Computed values

- B1 C1 Li1(0001) in P6$_3$/mmc: HSE06, as a correction to r2SCAN E$_{vac}$ − E$_{VBM}$ (HSE06) 1.19 eV, HSE06 electron affinity -0.43 eV
- Ga36 He1 Pt21 Sr6 in P$\bar{6}$, treated as non-magnetic: DFT (r2SCAN) ρ 10.51 g/cc, cohesive energy (E$_{coh}$) 4.34 eV atom⁻¹, N(E$_F$) 0.286 per eV per atom
- Ge1 Te6 Ti1 in C2/m, treated as non-magnetic: r2SCAN+rVV10 ρ 6.18 g/cc, cohesive energy (E$_{coh}$) 3.34 eV atom⁻¹ [experiment: Ge1 Te6 Ti1 (monoclinic): density = 6.39 g/cm³ (single crystal, 113 K, X-ray density)]
- Co1 Pb3 Rh2 in Pmma: DFT (r2SCAN) maximum on-site magnetic moment 1.66 μB, saturation magnetization 0.03 T, magnitude of the spin polarisation of the Fermi-level density of states 10 %, energy change from FM to the most stable non-FM ordering -47 meV per magnetic atom